First-principles data

crystal; space group; case; functional; remark; longitudinal speed of sound in a polycrystal [km/s]; transverse speed of sound in a polycrystal [km/s]; elastic Debye temperature [K]; expt.
cubic Pb3SnS4; Pm-3m; -; LDA; -; 3.935; 2.185; 247.9; -
cubic MgLa3Fe; Pm-3m; -; MACE-MPA-0 (machine-learned potential); -; 3.518; 1.753; 186.2; -
monoclinic Al8PAs3Sb4; C2; -; GGA-PBEsol; -; 5.296; 2.959; 333.0; -
cubic TiCo4Cu; F-43m; -; SevenNet-l3i5 (machine-learned potential); -; 5.618; 3.016; 437.9; -
cubic Hf3Pb; Pm-3n; -; PET-OMat-S (machine-learned potential); -; 2.985; 1.188; 141.9; -
BaSrAgAs; F-43m; -; PET-MAD-S 1.6 (machine-learned potential); -; 3.356; 1.851; 196.3; -
cubic Ru2CoSi; F-43m; -; HSEsol; doubtful: the cell is unstable against strain in DFT; 6.119; 3.013; 431.8; -
orthorhombic Pt7Ni5; Pmm2; -; GGA-PBEsol; -; 4.683; 2.318; 327.0; -
cubic ReCo2Si; Fm-3m; -; r²SCAN; doubtful; 5.630; 2.735; 398.9; -
monoclinic Rb4IrS4; C2/m; -; GGA-PBEsol; not the ground state; 2.821; 1.513; 160.0; -
cubic YbAg2; Fd-3m; -; PET-OMat-S (machine-learned potential); -; 3.134; 1.348; 164.5; -
orthorhombic Ta5VRhSb; Pmm2; -; GGA-PBEsol; -; 4.658; 2.316; 301.6; -
BaSrAgSb; F-43m; -; PET-MAD-S 1.6 (machine-learned potential); -; 3.141; 1.734; 177.9; -
MgHg2S3; Cc; -; GGA-PBEsol; doubtful: it relaxed to a cell whose proportions differ from the given one's by over 8%; 3.687; 1.658; 192.1; -
Ti4MoGeSi2; Cmcm; -; GGA-PBEsol; -; 6.585; 3.435; 467.6; -
In2BiSe; Fd-3m; -; r²SCAN; -; 2.979; 1.287; 142.8; -
cubic Sr2NiTaO6; Fm-3m; -; CHGNet 0.3.0 (machine-learned potential); -; 5.458; 2.709; 387.3; -
tetragonal WFe2Ni; P4/mmm; -; GGA-PBEsol; -; 5.607; 3.110; 457.8; -
orthorhombic Fe3Ir13; Amm2; -; r²SCAN; -; 5.312; 3.019; 415.3; -
cubic LuIn3; Pm-3m; -; SevenNet-l3i5 (machine-learned potential); -; 2.796; 1.149; 133.3; Debye temperature = 151 K (single crystal, Grüneisen-Bloch fit to resistivity)
K2TaI6; Fm-3m; -; MACE-MPA-0 (machine-learned potential); -; 2.081; 1.151; 109.8; -
triclinic Fr3CuAg2Bi2; P-1; P-1 configuration, 33% heteroatomic pairs; GGA-PBEsol; -; 1.798; 0.875; 87.48; -
triclinic Zn2In2GaGe; P-1; P-1 configuration, 67% heteroatomic pairs; GGA-PBEsol; -; 3.398; 1.547; 193.0; -
orthorhombic Ga4AlP3As2; Imm2; -; r²SCAN; -; 5.965; 3.505; 417.5; -